Simulation summary

RPBE predicts that MoWO6 (space group P4cc) (remark: doubtful) has an electron effective mass of 0.25 electron masses. GFN1-xTB (tight binding) predicts that Ga4P3N (space group Cm) (-1.2% biaxial strain in the (010) plane) has a volume of 19.9 Å³ per atom.